Simulation summary

When cubic CaF2 [#225] is calculated with r2SCAN0 (remark: of the electrons alone, at long wavelengths), the optical refractive index is 1.44 and the birefringence is 0.000. When it is measured, the refractive index is 1.43 (fluorite, at 1000 nm). When CaF2 (Fm-3m) is measured, the size of the birefringence is 0.0025 (evaporated film, from columnar microstructure, optic axis normal to film).